Computed values

At the r²SCAN-D4//ωB97X-D3(BJ) level, the gas-phase protolysis InCp + CH3SH → In(CH3S) + CpH (remark: the same calculation in ωB97M-V missed its lab check on activation energies; the saddle lies below the separated products) shows an activation enthalpy at 298 K relative to the separated reactants on the singlet surface of 36.5 kJ/mol.
At the PBE0-D3(BJ)//ωB97X-D3(BJ) level, the gas-phase protolysis Ni(CH2CHCH2)Cp + CH3CH(CH3)OH → Ni(CH3CH(CH3)O)Cp + CH3CHCH2 (remark: the same calculation in ωB97M-V missed its lab check on activation energies) shows a ΔH‡ (298 K, triplet path, vs. separated reactants) of 46.1 kJ/mol.